Simulation summary

HSE06-D3(BJ)//r2SCAN+rVV10 run on a-HfO₂ slab with 6.7 surface OH per nm², reaction Ru(EtCp)2 → Ru(EtCp)* + EtCp* (Ru(EtCp)2 = bis(ethylcyclopentadienyl)ruthenium), cell footprint 1.19 nm² (remark: r2SCAN+rVV10 missed its lab check on barriers; crowded by its periodic images; one patch of a glass that a learned potential made; the saddle may be that of another motion) finished: activation energy from the adsorbed state = 3.33 eV